DFT results

rock-salt lanthanum phosphide in Fm-3m | DFT-PBEsol | compression modulus 78 GPa; vs expt.: bulk modulus = 67 GPa
Hf3MoN4 in P-6m2 | PET-OMAD-S (machine-learned potential) | compression modulus 269 GPa